tetragonal HfSiO₄ (hafnium silicate) in I4₁/amd, tetragonal, oxygen divacancy, charge -1, spin 1/2, about C1 symmetry, nucleus: Hf with 7 O at 2.11 to 2.28 Å, 3.49 Å from the atom with the most spin / DD-PBE0 on HSE06 geometries (remark: this charge is never the stable one) / net unpaired spin inside the atomic Voronoi polyhedron 0.129 electrons
monoclinic HfZrO₄ (HZO) in Pc, monoclinic, iron substituting for hafnium, polar orthorhombic phase, Hf and Zr in alternate (001) planes, charge -1, spin 5/2, about C1 symmetry, nucleus: Hf with 7 O at 2.03 to 2.30 Å, 3.71 Å from the atom with the most spin / HSE06 / net unpaired spin inside the atomic Voronoi polyhedron 0.004 electrons / integrated p spin density inside the atomic PAW sphere 0.001 electrons / d contribution to the site's PAW-sphere spin magnetisation 0.003 electrons
monoclinic hafnium oxide, defect pair of an oxygen interstitial and a hydrogen interstitial defect, charge 0, spin 1/2, about C1 symmetry, nucleus: Hf with 7 O at 2.03 to 2.26 Å, 2.19 Å from the atom with the most spin / PBEsol on HSE06 geometries (remark: this charge is never the stable one) / net unpaired spin inside the atomic Voronoi polyhedron -0.009 electrons
beta-Si3N4 in P63/m, Fe on Si's site, charge 0, spin 2, about Cs symmetry, nucleus: Fe with 4 N at 1.81 to 1.86 Å, part of the defect and with the most spin / r²SCAN on HSE06 geometries (remark: the ground state is unsure) / net unpaired spin inside the atomic Voronoi polyhedron 3.269 electrons
diamond cubic silicon in Fd-3m, cubic, scandium interstitial defect, charge 0, spin 3/2, about Td symmetry, nucleus: Si with 4 Si at 2.35 Å, 9.73 Å from the atom with the most spin, mean of 12 alike / DD-PBE0 on HSE06 geometries (remark: the ground state is unsure; sensitive to the k-mesh) / net unpaired spin inside the atomic Voronoi polyhedron 0.004 electrons
tetragonal strontium titanate in I4/mcm, tetragonal, copper substituting for titanium, charge -1, spin 1, about C1 symmetry, nucleus: Cu with 6 O at 1.97 to 2.00 Å, part of the defect and with the most spin / r²SCAN on HSE06 geometries (remark: some of the distortion may be the host's own) / net unpaired spin inside the atomic Voronoi polyhedron 1.017 electrons
monoclinic gallium oxide, defect pair of fluorine substituting for oxygen and carbon substituting for oxygen, charge 0, spin 1/2, on the O site with 3 Ga at a mean 1.91 Å and the O site with 3 Ga at a mean 1.87 Å, about C1 symmetry, nucleus: C with 3 Ga at 1.87 to 1.89 Å, part of the defect and with the most spin / r²SCAN on HSE06 geometries (remark: this charge is never the stable one) / net unpaired spin inside the atomic Voronoi polyhedron 0.818 electrons
α-quartz silica, defect pair of an oxygen monovacancy and tin substituting for silicon, charge +1, spin 1/2, about C1 symmetry, nucleus: Sn with 3 O at 1.93 to 1.95 Å, part of the defect and with the most spin / DD-PBE0 on HSE06 geometries (remark: this charge is never the stable one) / net unpaired spin inside the atomic Voronoi polyhedron 0.651 electrons
4H-silicon carbide, defect pair of a silicon monovacancy and phosphorus substituting for silicon, 4H polytype, charge 0, spin 3/2, on the hexagonal site of Si and the quasi-cubic site of Si, about Cs symmetry, nucleus: P with 4 C at 1.75 to 1.84 Å, part of the defect, 4.91 Å from the atom with the most spin / PBEsol on HSE06 geometries / net unpaired spin inside the atomic Voronoi polyhedron 0.016 electrons
cubic indium oxide, chromium substituting for indium, charge +1, spin 1, on the In site with 6 O at a mean 2.19 Å, about C2 symmetry, nucleus: Cr with 6 O at 1.90 to 2.12 Å, part of the defect and with the most spin / PBEsol on HSE06 geometries / net unpaired spin inside the atomic Voronoi polyhedron 1.934 electrons
monoclinic zirconia, copper substituting for zirconium, charge 0, spin 1/2, about C1 symmetry, nucleus: Cu with 4 O at 1.81 to 1.89 Å, part of the defect, 3.07 Å from the atom with the most spin / DD-PBE0 on HSE06 geometries / net unpaired spin inside the atomic Voronoi polyhedron -0.001 electrons
zinc-blende indium phosphide in F-43m, cubic, oxygen substituting for phosphorus, charge 0, spin 1/2, about Td symmetry, nucleus: P with 4 In at 2.56 to 2.57 Å, 8.32 Å from the atom with the most spin, mean of 12 alike / PBEsol on HSE06 geometries / net unpaired spin inside the atomic Voronoi polyhedron 0.007 electrons